Calculated properties

compound  system  functional  single-atom (Einstein) wavenumber (stiffest axis, with all other atoms held) [cm-1]
aluminum nitride  N on the Al site, charge 0, Cs symmetry, atom: the defect's N, with 3 N as neighbours  RPBE at r2SCAN's lattice  614